Q: What does GGA-PBEsol give for ordered Sc0.6Al0.4N (No. 71)?
A: The hole eff. mass (directional harmonic avg.) is 0.389 m_e.